Simulation summary

Compound; Space group; Functional; Result
Bi₂TmS₄Br; P4/mmm; PBEsol; wavenumber of the lowest-lying optical phonon at the Brillouin zone centre (negative if imaginary) -30.37 1/cm
Hf₃CN₂; Immm; PET-OMAD-S (machine-learned potential); heat of formation -1.70 eV per atom